Calculated properties

| formula | symmetry | case | method | calculated band gap [eV] |
|---|---|---|---|---|
| MnAlSi | P4/nmm | (100) surface, 9.5 Å film | HSE06 | 0.0 |
| Na₂FrAsS₄ | I4̄2m, #121 | - | HSE06 | 3.3 |
| Al₄NiCo₂ (112̄0) | R3m, #160 | 6.8 Å film | HSE06 | 0.0 |
| Co2AlGa | Fm-3m | - | HSE06 | 0.0 |